Simulation summary

compound & symmetry & system & method & remark & result & lab value \\
\hline
Y$_{3}$ScGa$_{4}$O$_{12}$ & Pm, #6 & - & PBEsol & - & orientationally averaged effective hole mass (harmonic average) 1.194 mₑ; Hill shear modulus 85.41 GPa; Young's modulus (Voigt–Reuss–Hill average) 223.4 GPa; Poisson's ratio ν$_{H}$ in the Hill approximation 0.308; polycrystalline P-wave velocity 7.116 km s⁻¹ & - \\
Ba$_{2}$OTe & P4/nmm, #129 & - & rSCAN & - & photon energy at which the absorption coefficient reaches 10 μm⁻¹ 3.200 eV; reflectance at 589 nm 17.93 %; real refractive index (589 nm) 2.469; extinction coefficient k at 589 nm 0.003; real refractive index (193 nm) 1.912; extinction coefficient k at 193 nm 1.592 & - \\
CaLaGaPb & Amm2, #38 & - & r2SCAN+SOC & doubtful: it includes the strain energy of another functional's geometry & heat of formation -0.69 eV atom⁻¹ & - \\
In$_{4}$Al$_{3}$As$_{4}$Sb$_{3}$ & R3m, #160 & - & HSE06 & doubtful: it includes the strain energy of another functional's geometry & heat of formation -0.34 eV atom⁻¹ & - \\
PbTi$_{2}$ZrO$_{6}$ & Fm$\bar{3}$m, #225 & P = 8 GPa & SCAN & doubtful: the run may have ended in a false, metastable or unconverged electronic or spin state & magnetic moment 0.00 μB/atom & - \\
In$_{2}$ZnN & Cmcm, #63 & ε_[100] = +3%, uniaxial & r2SCAN & - & unit cell dimension a 3.453 Å; cell parameter along the b axis 16.64 Å; c-axis length 4.791 Å; crystallographic density D$_{x}$ 7.458 g/cm^3; avg. NN distance r$_{NN}$ 2.449 Å; shortest In nearest-neighbour distance 2.309 Å & - \\
C10H34N4Rb2O22P4 & P-1 & - & rVV10 & - & heat of formation -0.98 eV atom⁻¹ & - \\
MnC18N5H16O4 & P-1 & +1.5% axial strain in the [001] direction & r2SCAN+SOC & doubtful & orientationally averaged effective hole mass (harmonic average) 1.427 mₑ & - \\
Co2MgSi & Fm-3m & - & PBEsol & - & bulk modulus 184 GPa & - \\
GdC$_{2}$ & C2/c, #15 & - & r2SCAN & - & heat of formation -0.38 eV atom⁻¹ & GdC2 (I4/mmm): formation enthalpy = -0.361 eV/atom (298 K) \\
tetragonal PtS & - & +0.75% (001) biaxial strain & PBEsol & without LO-TO splitting & highest Γ-point phonon frequency 476 1/cm & - \\
C$_{5}$Cl$_{3}$MnO$_{5}$Sn & P2$_{1}$/c, #14 & - & HSEsol & doubtful & orientationally averaged effective hole mass (harmonic average) 6.709 mₑ & - \\
Ca$_{2}$AlNbO$_{6}$ & Fm$\bar{3}$m, #225 & - & r2SCAN & doubtful: two programs disagree under PBEsol & orientationally averaged effective hole mass (harmonic average) 1.150 mₑ & - \\
Cd$_{7}$HgS$_{6}$Se$_{2}$ & P3m1, #156 & - & SevenNet-0 (machine-learned potential) & without LO-TO splitting & highest Γ-point phonon frequency 270 1/cm & - \\
C$_{8}$H$_{6}$N$_{2}$O$_{2}$Se$_{4}$ & P$\bar{1}$, #2 & P = 1.5 GPa & PBEsol+D3 & - & calculated bandgap 0.47 eV & - \\
Rh2Co & C2/m & -1.5% uniaxial strain along [010] & PBEsol & - & atomic volume 12.6 A^3/atom & - \\
GdCoGe3 & Pmn21 & - & PBEsol & - & Poisson's ratio ν$_{H}$ in the Hill approximation 0.253; polycrystalline P-wave velocity 4.762 km s⁻¹; isotropic aggregate V$_{S}$ 2.739 km s⁻¹; elastic Debye temperature θ$_{D}$ 347.8 K & - \\
Pu$_{4}$LuCo$_{3}$ & I4/mcm, #140 & - & BEEF-vdW & doubtful & magnetic moment 2.65 μB/atom & - \\
LaCoC$_{2}$ & P4$_{1}$, #76 & - & r2SCAN & doubtful: the gap is so narrow that the bands may be crossed or inverted & calculated E$_{g}$ (direct) 0.160 eV & - \\
Ag$_{2}$HgSiS$_{4}$ & Pmn2$_{1}$, #31 & -3% (001) biaxial strain & evGW0@r2SCAN & - & calculated bandgap 1.65 eV & - \\
Ta$_{2}$Pb & I4/mmm, #139 & - & AM05 & - & atomic volume 19.4 A^3/atom & - \\
CuSbTe$_{3}$ & Cmc2$_{1}$, #36 & - & PBEsol & without LO-TO splitting & highest Γ-point phonon frequency 189 1/cm & - \\
AgSn$_{2}$InTe$_{4}$ & P2/m, #10 & +1.5% (100) biaxial strain & HSE06 & - & calculated bandgap 0.00 eV & - \\
AsOF & P2$_{1}$/c, #14 & - & SevenNet-0+D3(BJ) (machine-learned potential) & - & atomic volume 15.8 A^3/atom & - \\
cubic K$_{2}$GeF$_{6}$ & - & - & MS-B86bl & - & calculated E$_{g}$ (direct) 6.747 eV & - \\
Sc$_{4}$NiIn$_{3}$ & P4/mmm, #123 & moments aligned ferromagnetically & SOGGA11 & - & density of states N(E) averaged over approximately E$_{F}$ ± 0.4 eV 0.730 states/eV per atom; spin polarization near E$_{F}$ 11.62 %; maximum site-projected spin moment 0.247 μ_B & - \\
Cu$_{2}$CdTiSe$_{4}$ & Fmm2, #42 & - & r2SCAN & - & atomic volume 23.3 A^3/atom & - \\
RbMgAgTe2 & I-4m2 & - & TM & - & atomic volume 30.7 A^3/atom & - \\
KBe2BO3H2 & R32 & on the lattice of KBe2BO3F2 & r2SCAN & - & average electron effective mass 0.73 mₑ & - \\
Pb4Bi4Se5Te5 & Pm & +0.8% biaxial strain in the (001) plane & r2SCAN+rVV10 & - & distance from bismuth to the furthest atom in its first coordination sphere 3.295 Å; strain perpendicular to the (001) plane -0.912 % & - \\
PdAuSn$_{2}$ & P$\bar{3}$m1, #164 & P = 2 GPa & HSE06 & - & density of states N(E) averaged over approximately E$_{F}$ ± 0.2 eV 0.256 states/eV per atom; ⟨v$_{F}$⟩ 13.10 10⁵ m/s & - \\
GeSi$_{6}$C$_{3}$ & R3m, #160 & - & vdW-DF & - & density of states N(E) averaged over approximately E$_{F}$ ± 0.2 eV 0.189 states/eV per atom & - \\